Calculated properties

Ba2Au4Zn3In (#115)
functional: r²SCAN
elastic constant (C11): 91.0 GPa
elastic constant (C12): 38.8 GPa
elastic constant (C13): 58.7 GPa
elastic constant (C33): 81.1 GPa
elastic constant (C44): 21.0 GPa
elastic constant (C66): 4.4 GPa